DFT results

MACE-MPA-0 (machine-learned potential) predicts that the (100) surface of Sc3Al2N5 [C2/m] (4.4 Å film) has a surface energy γ of 2.7 J m-2.

EAM (force field) gives the Ni2AuAg(010) surface [C2/m, No. 12] (4.2 Å film) a surface energy γ of 1.4 J m-2.

PET-OMat-S (machine-learned potential) gives the (110) surface of blue gold (AuIn2) (9.2 Å film) a surface energy γ of 0.5 J m-2.

MACE-MPA-0 (machine-learned potential) predicts that the AuCuSn2(11-20) surface [P-6m2, No. 187] (4.3 Å film) has a surface energy γ of 0.6 J m-2.

MACE-MPA-0 (machine-learned potential) gives the Ni2GeSi(001) surface [P21/m, No. 11] (11.3 Å film) a surface energy γ of 1.3 J m-2.

WC predicts that the GaAlO3(0001) surface [R-3, No. 148] (17.9 Å film) (remark: doubtful: it includes the strain energy of another functional's geometry) has a surface energy γ of 1.2 J m-2.

DFT (PBE) predicts that the Na3VO4(100) surface [I-42m, No. 121] (7.5 Å film) (remark: doubtful: it includes the strain energy of another functional's geometry) has a surface energy γ of 0.8 J m-2.

DFT (PBEsol) gives the (001) surface of thenardite (Na2SO4) (15.4 Å film) a surface energy γ of 0.3 J m-2.

PET-OMAD-S (machine-learned potential) predicts that the Mo(111) surface [Im-3m, No. 229] (10.0 Å film) has a surface energy γ of 3.2 J m-2. Experimentally, Mo (Im-3m) has a mean surface energy of 1.96 J/m² (at melting point).

DFT (PBE) gives the Fe3CoB2(110) surface [Fmm2, No. 42] (5.4 Å film) a surface energy γ of 2.7 J m-2.

DFT (PBEsol) gives the Al6As2PSb3(010) surface [Cm, No. 8] (12.5 Å film) a surface energy γ of 0.6 J m-2.

rev-vdW-DF2 gives the (101) surface of ThCr2Si2-type BaRh2As2 [I4/mmm] (11.5 Å film) a surface energy γ of 1.0 J m-2.

DFT (PBEsol) gives the CoNiAl2(110) surface [P4/mmm, No. 123] (11.9 Å film) (remark: doubtful: it includes the strain energy of another functional's geometry) a surface energy γ of 2.0 J m-2.

SCAN gives the TiMoN(110) surface [I41md, No. 109] (5.9 Å film) (remark: doubtful: it includes the strain energy of another functional's geometry) a surface energy γ of 2.9 J m-2.

PW91 predicts that the MgCuO2(001) surface [I41/amd, No. 141] (6.8 Å film) (remark: doubtful: it includes the strain energy of another functional's geometry) has a surface energy γ of 0.3 J m-2.

SevenNet-l3i5 (machine-learned potential) predicts that the m-ZrO2(010) surface (7.8 Å film) has a surface energy γ of 2.0 J m-2. When ZrO2 (monoclinic, P21/c) is measured, the mean surface energy is 3.4 J/m² (surface enthalpy, anhydrous surface, averaged over facets, calorimetry on nanoparticles).

MACE-MPA-0 (machine-learned potential) predicts that the (110) surface of zinc-blende FeN [F-43m] (4.4 Å film) has a surface energy γ of 1.0 J m-2.

DFT (PBEsol) gives the FeCoNi2(110) surface [Pmmm, No. 47] (8.0 Å film) a surface energy γ of 2.4 J m-2.

r2SCAN+rVV10 predicts that the (10-10) surface of Pb2SnSeTe2 [P-3m1] (15.7 Å film) has a surface energy γ of 0.5 J m-2.

DFT (PBEsol) gives the InGaAlN3(001) surface [P21, No. 4] (4.9 Å film) a surface energy γ of 2.1 J m-2.

DFT (PBEsol) predicts that the PdAuSn8(010) surface [C222, No. 21] (11.6 Å film) has a surface energy γ of 0.5 J m-2.

EAM (force field) predicts that the hcp Au(0001) surface [P63/mmc, No. 194] (7.3 Å film) has a surface energy γ of 0.8 J m-2. Experiment gives Au (Fm-3m) a mean surface energy of 1.4 J/m² (solid-vapor).

MACE-MPA-0 (machine-learned potential) predicts that the YInN2(110) surface [P4/mmm, No. 123] (4.8 Å film) has a surface energy γ of 0.8 J m-2.

DFT (PBEsol) predicts that the (010) surface of SnHfS3 [Pnma] (5.5 Å film) (remark: doubtful: it includes the strain energy of another functional's geometry) has a surface energy γ of 0.8 J m-2.

DFT (PBE) gives the NaBiS2(100) surface [Fdd2, No. 43] (9.9 Å film) a surface energy γ of 0.5 J m-2.

AM05 gives the (110) surface of tetragonal WSi2 [I4/mmm] (11.3 Å film) (remark: doubtful: it includes the strain energy of another functional's geometry) a surface energy γ of 2.6 J m-2.

WC gives the TiTaSi4(110) surface [C2/m, No. 12] (3.4 Å film) (remark: doubtful: it includes the strain energy of another functional's geometry) a surface energy γ of 2.3 J m-2.

DFT (PBEsol) gives the Li2LuIn(110) surface [Fm-3m, No. 225] (9.6 Å film) (remark: doubtful: it includes the strain energy of another functional's geometry) a surface energy γ of 1.0 J m-2.

PET-OMat-S (machine-learned potential) gives the LaY(11-20) surface [R3m, No. 160] (7.4 Å film) a surface energy γ of 0.8 J m-2.

WC predicts that the MoRuNi(001) surface [C2/m, No. 12] (12.0 Å film) (remark: doubtful: it includes the strain energy of another functional's geometry) has a surface energy γ of 3.3 J m-2.

PET-OMAD-S (machine-learned potential) predicts that the TiSe(001) surface [Pnma, No. 62] (12.5 Å film) has a surface energy γ of 1.1 J m-2.

DFT (PBEsol) predicts that the Ga3Al2NP4(11-20) surface [R3m, No. 160] (5.6 Å film) has a surface energy γ of 0.8 J m-2.